First-principles data

Compound & Functional & Energy difference ΔE with respect to the starting configuration [eV] \\
\hline
Si: silicon with 1 B and 1 Sn added, and 3 Si removed, in charge state −1, structure 24e1ac & PBEsol & -1.07 \\